When HfAlNbN3 in P-3m1, No. 164 (0% unlike-species pairs, P-3m1 ordering) is calculated with DFT-r2SCAN, the theoretical E_gap is 0.0 eV. When Pt5Al6 in Immm is calculated with SCAN, the density of states within about 0.4 eV of the Fermi energy is 0.298 states/eV per atom. We ran DFT-PBEsol on Sc2CoAs in Amm2 and found that its theoretical E_gap is 0.0 eV. When Rb2SnCl4 in C2/m, No. 12 is calculated with DFT-r2SCAN, the unit-cell edge length a is 12.98 Å, the cell parameter along the b axis is 4.331 Å, the unit cell dimension c is 8.774 Å, the crystallographic density D_x is 3.225 g/cc, the mean distance to the closest neighbouring atom is 2.980 Å and the β (conventional cell) is 115.8 deg. We ran DFT-PBEsol on YTaN2O in Fmmm, No. 69 and found that its formation energy per atom is -2.0 eV per atom. When BaAl2SnO6 in P4/mmm, No. 123 (pressurized to 12 GPa) is calculated with DFT-r2SCAN (remark: doubtful: the gap is so narrow that the bands may be crossed or inverted), the theoretical E_gap is 0.1 eV. When Sr2GeO4 in Fddd is calculated with DFT-r2SCAN, the volume is 16 Å3/atom. We ran DSH on molybdenum(VI) fluoride (MoF6) in P-31m, No. 162 (pressurized to 2 GPa) and found that its theoretical minimum direct band gap is 8.949 eV. When Sc3RuIr2Ga3 in P-62m is calculated with DFT-PBEsol, the volume is 16 Å3/atom. We ran r2SCAN+rVV10 on Ga5Sb3N7As in P3m1 (on the lattice of Ga5Al3N7As) and found that its mean distance to the closest neighbouring atom is 1.953 Å and its mean Sb-site bond distance (CN = 4) is 2.204 Å. We ran r2SCAN+rVV10 on Ti4TaAl5 in P4/mmm, No. 123 (remark: doubtful: it includes the strain energy of another functional's geometry) and found that its formation energy per atom is -0.4 eV per atom. When VPt2SSe5 in P3m1, No. 156 (lattice fixed to that of TaPt2SSe5) is calculated with r2SCAN+rVV10, the density of states within about 0.2 eV of the Fermi energy is 0.320 states/eV per atom, the DOS spin polarization near E_F is 60.70 % and the highest spin magnetic moment among all atomic sites is 1.534 μB. When PdIn in Pm-3m is calculated with DFT-r2SCAN, the volume is 17 Å3/atom. When C12H14N4O6Zn in P-1, No. 2 (pressurized to 2 GPa) is calculated with DFT (LDA) (remark: doubtful), the hole conductivity effective mass (directional harmonic mean) is 2.411 mₑ. When SrCuPb in P63/mmc, No. 194 (lattice fixed to that of SrCuGe) is calculated with MS0, the density of states within about 0.2 eV of the Fermi energy is 0.555 states/eV per atom. When cadmium(II) sulfide (CdS) in P3m1, No. 156 (lattice fixed to that of HgS) is calculated with WC, the hole conductivity effective mass (directional harmonic mean) is 0.296 mₑ. Experiment gives unstrained CdS (P63mc) a hole mass of 0.8 m_e (300 K). When Ba2Li6In in P-3m1, No. 164 is calculated with PET-OMat-S (machine-learned potential), the min. optical phonon freq. at Γ (imag. as negative) is 62.31 cm⁻¹. We ran TM on Y2AuAg3 in P4mm, No. 99 and found that its density of states within about 0.2 eV of the Fermi energy is 0.404 states/eV per atom. We ran Hartree-Fock on C8H12P4 in P-1 and found that its theoretical minimum direct band gap is 9.150 eV. When C16H16N2S4 in P-1 (at 2 GPa) is calculated with HSE06+D3, the theoretical E_gap is 2.7 eV. We ran DFT-r2SCAN on LaRuC2 in P41, No. 76 and found that its formation energy per atom is -0.3 eV per atom. We ran DFT (LDA) on MnPt2Sb in I4/mmm, No. 139 and found that its net magnetization is 0.9 μB per atom. When silver aluminum disulfide (AgAlS2) in Ama2, No. 40 is calculated with DFT-PBEsol, the unit-cell edge length a is 7.857 Å, the cell parameter along the b axis is 7.946 Å, the unit cell dimension c is 10.68 Å, the crystallographic density D_x is 3.963 g/cc, the mean distance to the closest neighbouring atom is 2.291 Å and the shortest interatomic distance involving Ag is 2.424 Å. Measurements on AgAlS2 (chalcopyrite, I-42d) find a density of 3.93 g/cm³ (298 K). We ran DFT-PBEsol on AlGa2N3 in Cmc21, No. 36 and found that its volume is 11 Å3/atom.